DFT results

MgCp2 adsorbed on α-cristobalite SiO2(101) with 4.9 Si-CH3 per nm² (0.61 intact molecules per nm²) was studied in r2SCAN+rVV10, where its shortest nonbonded distance from adsorbate Mg to surface H equals 3.07 Å.
MgCp2 adsorbed on Si0.5Ge0.5(100)-(2×1), with one H on each dimer atom (coverage 0.82 per nm², intact) was studied in r2SCAN+rVV10 (remark: one random arrangement of the alloy), where its shortest nonbonded distance from adsorbate Mg to surface H equals 3.24 Å.